First-principles data

GGA-PBEsol run on PdV in P4/nmm, (001) surface, 17.8 Å thick film finished: E_vac − EF = 4.96 eV
HISS+SOC run on Cd3S2Te in Fdd2, (010) surface, 19.2 Å thick film finished: CBM depth below vacuum = 4.15 eV
HISS run on SnGe4Se4Te in R3m, (11-20) surface, 4.0 Å thick film finished: CBM depth below vacuum = 3.79 eV
TM run on chalcopyrite silver indium disulfide, substitutional Si on the In site, substituted fraction x = 1/8 finished: substitution energy E_sub = 0.78 eV